Simulation summary

LiNbO3-type LiO₃Ta, Se-on-Li substitution (SeLi), on 1 of 8 sublattice sites by r²SCAN+D3(BJ) => cell spin magnetic moment 1 μ_B, largest local magnetic moment (spin contribution) 0.397 μ_B
K2NaSbCl6 (R3), neutral Cl interstitial, 30-atom cell by r²SCAN+D3(BJ) => cell spin magnetic moment 1 μ_B, largest local magnetic moment (spin contribution) 0.207 μ_B
wurtzstannite Cu₂Se₄SiZn, Ge-on-Cu substitution (GeCu), on 1 of 8 sublattice sites by LDA (remark: doubtful) => cell spin magnetic moment 0.114 μ_B, largest local magnetic moment (spin contribution) 0.044 μ_B
Al₂Ga₂P₃Sb (P3m1), Ge-on-Al substitution (GeAl) (next to 3 P and 1 Sb), Ge doping level: 12.5% by r²SCAN+D3(BJ) (remark: doubtful: the moment doesn't fit the electron count, so bands are partly filled on this k-mesh) => cell spin magnetic moment 0.556 μ_B, largest local magnetic moment (spin contribution) 0.089 μ_B
tetragonal perovskite O₃PbTi, Re-on-Pb substitution (RePb), on 1 of 8 sublattice sites by TM => cell spin magnetic moment 3 μ_B, largest local magnetic moment (spin contribution) 2.055 μ_B
H₆NiSr (R3̄m), neutral H vacancy defect (VH), cell size N_atoms = 32 by MS0 => cell spin magnetic moment 1 μ_B, largest local magnetic moment (spin contribution) 0.649 μ_B
La₂MoO₆ (I4₁/acd), Cu-on-Mo substitution (CuMo), on 1 of 4 sublattice sites by PBEsol => cell spin magnetic moment 5 μ_B, largest local magnetic moment (spin contribution) 1.023 μ_B
NbS₁₀Sn₂V₂ (P3̄m1), Bi-on-Sn substitution (Bi_Sn), on 1 of 6 sublattice sites by HSE06+D3(BJ) (remark: doubtful) => cell spin magnetic moment 6.119 μ_B
Cl₄Cs₂F₂Se (I4/mmm), neutral native Cl interstitial (Clᵢ), cell size N_atoms = 36 by r²SCAN50 => cell spin magnetic moment 1 μ_B, largest local magnetic moment (spin contribution) 0.099 μ_B
AgCa₂Se₄Y (P2/m), As-on-Se substitution (AsSe) (next to 2 Ag, 3 Ca and 1 Y), on 1 of 16 sublattice sites by SOGGA11 (remark: doubtful) => cell spin magnetic moment 0.479 μ_B, largest local magnetic moment (spin contribution) 0.075 μ_B
Mg3BN3 (P4/mmm), Cu substituting for Mg (5-fold site), 1 in 24 by DD-r²SCANH (remark: doubtful) => cell spin magnetic moment 1 μ_B
fergusonite LaNbO₄, Al-on-Nb substitution (AlNb), on 1 of 4 sublattice sites by r2SCAN => cell spin magnetic moment 2 μ_B
Ba₂O₅W (Pnma), Ti-on-W substitution (TiW), on 1 of 4 sublattice sites by r²SCAN+D3(BJ)-ATM => cell spin magnetic moment 2 μ_B, largest local magnetic moment (spin contribution) 0.706 μ_B
Se₇TaTeW₃ (P3m1), Mo-on-W substitution (MoW) (site 1 of 3), Mo doping level: 8.33% by r²SCAN+D3(BJ) (remark: doubtful) => cell spin magnetic moment 3.352 μ_B, largest local magnetic moment (spin contribution) 0.407 μ_B
AlFe₂Ge (P4/mmm), Zn-on-Fe substitution (ZnFe), on 1 of 16 sublattice sites by r2SCAN (remark: doubtful: two programs disagree under PBEsol) => cell spin magnetic moment 1.254 μ_B
GeSi₅ (R3), neutral Ge vacancy defect (VGe) (site 2 of 2), cell size N_atoms = 48 by PBEsol (remark: doubtful) => cell spin magnetic moment 0.210 μ_B, largest local magnetic moment (spin contribution) 0.017 μ_B
Cl₆ReTl₂ (Fm3̄m), Cd-on-Tl substitution (CdTl), on 1 of 8 sublattice sites by r²SCAN+rVV10 (remark: not the ground state; doubtful) => cell spin magnetic moment 11 μ_B, largest local magnetic moment (spin contribution) 1.985 μ_B
brownmillerite Ba₂In₂O₅, Pb-on-In substitution (PbIn) (6-fold site), on 1 of 8 sublattice sites by vdW-DF-C09 (remark: doubtful) => cell spin magnetic moment 0.084 μ_B, largest local magnetic moment (spin contribution) 0.019 μ_B
Cu₂S₄SiZn (Pmn2₁), Sc-on-Zn substitution (ScZn), on 1 of 4 sublattice sites by AM05 => cell spin magnetic moment 0.924 μ_B, largest local magnetic moment (spin contribution) 0.502 μ_B
Br₄HgTi₂ (C2/m), neutral Br vacancy defect (VBr) (site 2 of 2), cell size N_atoms = 28 by LDA => cell spin magnetic moment 0.999 μ_B, largest local magnetic moment (spin contribution) 0.201 μ_B
Ba3Se2Po (P-3m1), neutral H interstitial, 24-atom cell by r²SCAN+D4 => cell spin magnetic moment 1 μ_B
zircon-type O₄SiZr, Cr-on-Zr substitution (CrZr), on 1 of 6 sublattice sites by PBEsol => cell spin magnetic moment 2.001 μ_B, largest local magnetic moment (spin contribution) 2.019 μ_B
BBa₄O₇ (P1), two solute atoms far from each other by PBEsol => cell spin magnetic moment 1.926 μ_B, largest local magnetic moment (spin contribution) 0.073 μ_B
Ca6Sn2NF (Fm-3m), neutral Ca interstitial, 30-atom cell by MS-B86bl (remark: doubtful: the moment doesn't fit the electron count, so bands are partly filled on this k-mesh) => cell spin magnetic moment 1.557 μ_B, largest local magnetic moment (spin contribution) 0.172 μ_B
titanite-type CaGe₂O₅ (C2/c), Au-on-Ge substitution (AuGe) (4-fold site), on 1 of 8 sublattice sites by r²SCAN+D3(BJ)-ATM => cell spin magnetic moment 1 μ_B, largest local magnetic moment (spin contribution) 0.240 μ_B
ZrVF6 (I4/mmm), neutral Zr vacancy, 32-atom cell by r2SCAN (remark: doubtful: the moment doesn't fit the electron count, so bands are partly filled on this k-mesh) => cell spin magnetic moment 1.417 μ_B, largest local magnetic moment (spin contribution) 2.135 μ_B
scheelite GeHfO₄, Zn-on-Ge substitution (ZnGe), on 1 of 4 sublattice sites by PBEsol => cell spin magnetic moment 2 μ_B, largest local magnetic moment (spin contribution) 0.271 μ_B
VAl4O7 (Cmcm), Ta substituting for V, 1 in 4 by r²SCAN+D3(BJ) => cell spin magnetic moment 6 μ_B, largest local magnetic moment (spin contribution) 2.415 μ_B
AuI (Cmme), Te substituting for I, 1 in 16 by rVV10 (remark: doubtful: the moment doesn't fit the electron count, so bands are partly filled on this k-mesh) => cell spin magnetic moment 0.704 μ_B, largest local magnetic moment (spin contribution) 0.257 μ_B
hexagonal CsAlF4 (P-62m), Sn substituting for Al, 1 in 6 by r²SCAN+D3(BJ)-ATM => cell spin magnetic moment 1 μ_B, largest local magnetic moment (spin contribution) 0.235 μ_B
cubic BP, Br-on-P substitution (BrP), on 1 of 27 sublattice sites by TPSS (remark: doubtful: the moment doesn't fit the electron count, so bands are partly filled on this k-mesh) => cell spin magnetic moment 0.667 μ_B, largest local magnetic moment (spin contribution) 0.039 μ_B
Ni2VPO7 (Cm), neutral O vacancy (site 3 of 5), 33-atom cell by r²SCAN+rVV10 => cell spin magnetic moment 12 μ_B, largest local magnetic moment (spin contribution) 1.690 μ_B